Computed values

[harmonic transition-state theory on optB88-vdW//rev-vdW-DF2] the reaction MoO2I2* → MoO2I* + I* on Mo(110) (remark: the same calculation in rev-vdW-DF2 missed its lab check on barriers; it probably has a faster way to split): lg(k_fwd/s⁻¹) at 200 °C = 9.6, lg(k_fwd/s⁻¹) at 300 °C = 10.2, lg(k_fwd/s⁻¹) at 400 °C = 10.5, log10 of the reactive sticking coefficient at 300 °C = 0.0
[harmonic transition-state theory on r²SCAN+rVV10//rev-vdW-DF2] NHN(ads) → N2(ads) + H(ads) on the Ru(10-11) surface (remark: the same calculation in rev-vdW-DF2 missed its lab check on barriers): lg(k_fwd/s⁻¹) at 200 °C = 5.8, lg(k_fwd/s⁻¹) at 300 °C = 7.1, lg(k_fwd/s⁻¹) at 400 °C = 8.1, common logarithm of the rate constant of the back reaction in s⁻¹ per site, at 300 °C and unit coverages = 2.4
[harmonic transition-state theory on optB88-vdW//rev-vdW-DF2] the reaction HCl* → Cl* + H* on Rh(111) precovered with 7.0 Cl per nm², 1.01 nm² cell (remark: the same calculation in rev-vdW-DF2 missed its lab check on clean surfaces' barriers): lg(k_fwd/s⁻¹) at 200 °C = 8.2, lg(k_fwd/s⁻¹) at 300 °C = 8.9, lg(k_fwd/s⁻¹) at 400 °C = 9.3, common logarithm of the rate constant of the back reaction in s⁻¹ per site, at 300 °C and unit coverages = 8.3
[harmonic transition-state theory on optB88-vdW//rev-vdW-DF2] the reaction O3* → O2* + O* on Ir(111) precovered with 1.2 (MeCp) per nm², 1.61 nm² cell (remark: the same calculation in rev-vdW-DF2 missed its lab check on clean surfaces' barriers; an adsorbed state may be short-lived; it may split as it lands; no saddle, as the path falls straight to the products): lg(k_fwd/s⁻¹) at 200 °C = 12.3, lg(k_fwd/s⁻¹) at 300 °C = 12.2, lg(k_fwd/s⁻¹) at 400 °C = 12.2